Computed values

[r2SCAN meta-GGA] InP (F-43m) with Ca on 3.12% of the In sites (6.1×10²⁰ cm⁻³), periodic array of neutral dopants, at the undoped r2SCAN+rVV10 lattice, no spin-orbit coupling (remark: not checked against measurements): shift of the valence band edge on doping (aligned at the host's cores) = 0.025 eV, spectral weight kept by the valence band edge = 96 %, share of the valence band edge on Ca = 1.7 %, shift of the conduction band edge on doping (aligned at the host's cores) = 0.084 eV, spectral weight kept by the conduction band edge = 94 %, share of the conduction band edge on Ca = 0.1 %
[HSE06 on r2SCAN geometries] cubic SrTiO3 (Pm-3m) doped with Nb on 6.25% of the Ti sites (1.0×10²¹ cm⁻³), periodic dopants in charge state q = 0, undoped lattice parameters from r2SCAN, w/o SOC (remark: not checked against measurements; forms that distort the whole host were lower): shift of the valence band edge on doping (aligned at the host's cores) = -0.072 eV, spectral weight kept by the valence band edge = 100 %, share of the valence band edge on Nb = 0.0 %, shift of the conduction band edge on doping (aligned at the host's cores) = -0.021 eV, spectral weight kept by the conduction band edge = 97 %, share of the conduction band edge on Nb = 7.1 %
[LAK on r2SCAN geometries] Cl-doped ZnSe (F-43m, 3.4×10²⁰ cm⁻³, 1.56% of Se sites substituted), periodic dopants in charge state q = 0, undoped lattice parameters from r2SCAN, w/o SOC (remark: not checked against measurements): shift of the valence band edge on doping (aligned at the host's cores) = -0.027 eV, spectral weight kept by the valence band edge = 97 %, share of the valence band edge on Cl = 0.2 %, shift of the conduction band edge on doping (aligned at the host's cores) = -0.065 eV, spectral weight kept by the conduction band edge = 98 %, share of the conduction band edge on Cl = 1.0 %
[r2SCAN meta-GGA] In2O3 (Ia-3) with I on 2.08% of the O sites (9.5×10²⁰ cm⁻³), periodic array of neutral dopants, at the undoped r2SCAN lattice, no spin-orbit coupling (remark: not checked against measurements): shift of the valence band edge on doping (aligned at the host's cores) = -0.043 eV, spectral weight kept by the valence band edge = 91 %, share of the valence band edge on I = 1.8 %, shift of the conduction band edge on doping (aligned at the host's cores) = 0.020 eV, spectral weight kept by the conduction band edge = 95 %, share of the conduction band edge on I = 1.3 %
[LAK on r2SCAN geometries] β-Ga2O3 (C2/m) with substitutional Bi_Ga at a concentration of 1.6×10²¹ cm⁻³ (4.17% of Ga sites), periodic neutral impurity centers of C_1h symmetry, 6 O in the first coordination shell, pristine r2SCAN lattice vectors, non-SOC calculation (remark: not checked against measurements): shift of the valence band edge on doping (aligned at the host's cores) = -0.015 eV, spectral weight kept by the valence band edge = 91 %, share of the valence band edge on Bi = 0.3 %
[r2SCAN meta-GGA] Zn2SnO4 (P4122) with substitutional Ta_Sn on 6.25% of Sn sites, 7.7×10²⁰ /cm³, periodic dopants in charge state q = 0, undoped lattice parameters from r2SCAN, w/o SOC (remark: not checked against measurements): shift of the valence band edge on doping (aligned at the host's cores) = -0.032 eV, spectral weight kept by the valence band edge = 97 %, share of the valence band edge on Ta = 0.0 %, shift of the conduction band edge on doping (aligned at the host's cores) = 0.036 eV, spectral weight kept by the conduction band edge = 98 %, share of the conduction band edge on Ta = 0.5 %
[LAK on r2SCAN geometries] InN in the P63mc structure containing 4.5×10²⁰ sulfur impurities per cubic centimeter on 1.39% of the nitrogen lattice positions, periodic dopants in charge state q = 0, undoped lattice parameters from r2SCAN, w/o SOC (remark: not checked against measurements): shift of the valence band edge on doping (aligned at the host's cores) = -0.024 eV, spectral weight kept by the valence band edge = 99 %, share of the valence band edge on S = 0.2 %, shift of the conduction band edge on doping (aligned at the host's cores) = -0.003 eV, spectral weight kept by the conduction band edge = 99 %, share of the conduction band edge on S = 0.4 %
[LAK on r2SCAN geometries] Se-doped AlSb (F-43m, 2.7×10²⁰ cm⁻³, 1.56% of Sb sites substituted), ordered neutral dopants, r2SCAN+rVV10 lattice parameters of the pristine host, spin-orbit coupling neglected (remark: not checked against measurements; its carriers are neither clearly free nor bound): shift of the valence band edge on doping (aligned at the host's cores) = -0.024 eV, spectral weight kept by the valence band edge = 98 %, share of the valence band edge on Se = 0.3 %
[r2SCAN on r2SCAN+rVV10 geometries] WSe2 (2H polytype, P63/mmc) containing 3.2×10²⁰ Br atoms per cm³ on 1% of its Se lattice sites, bulk layered material, ordered neutral dopants, lattice constants fixed at pristine r2SCAN+rVV10 values, SOC neglected (remark: not checked against measurements): shift of the valence band edge on doping (aligned at the host's cores) = -0.014 eV, spectral weight kept by the valence band edge = 99 %, share of the valence band edge on Br = 0.1 %, shift of the conduction band edge on doping (aligned at the host's cores) = -0.050 eV, spectral weight kept by the conduction band edge = 91 %, share of the conduction band edge on Br = 1.8 %
[LAK on r2SCAN geometries] cubic SrTiO3 (Pm-3m) doped with La on 12.5% of the Sr sites (2.1×10²¹ cm⁻³), periodic dopants in charge state q = 0, undoped lattice parameters from r2SCAN, w/o SOC (remark: not checked against measurements; forms that distort the whole host were lower): shift of the valence band edge on doping (aligned at the host's cores) = -0.135 eV, spectral weight kept by the valence band edge = 99 %, share of the valence band edge on La = 0.5 %, shift of the conduction band edge on doping (aligned at the host's cores) = 0.097 eV, spectral weight kept by the conduction band edge = 100 %, share of the conduction band edge on La = 0.6 %
[TASK on r2SCAN geometries] wurtzite CdS, space group P6₃mc (No. 186), doped with Cl at 2.78% of the S sites (5.5×10^20 cm^-3), ordered neutral dopants, r2SCAN+rVV10 lattice parameters of the pristine host, spin-orbit coupling neglected (remark: not checked against measurements): shift of the valence band edge on doping (aligned at the host's cores) = -0.027 eV, spectral weight kept by the valence band edge = 94 %, share of the valence band edge on Cl = 0.2 %, shift of the conduction band edge on doping (aligned at the host's cores) = -0.087 eV, spectral weight kept by the conduction band edge = 99 %, share of the conduction band edge on Cl = 0.9 %
[r2SCAN meta-GGA] InSb (F-43m) with Hg on 3.12% of the In sites (4.5×10²⁰ cm⁻³), periodic array of neutral dopants, at the undoped r2SCAN+rVV10 lattice, no spin-orbit coupling (remark: not checked against measurements): shift of the valence band edge on doping (aligned at the host's cores) = 0.082 eV, spectral weight kept by the valence band edge = 97 %, share of the valence band edge on Hg = 1.9 %, shift of the conduction band edge on doping (aligned at the host's cores) = 0.031 eV, spectral weight kept by the conduction band edge = 100 %, share of the conduction band edge on Hg = 1.2 %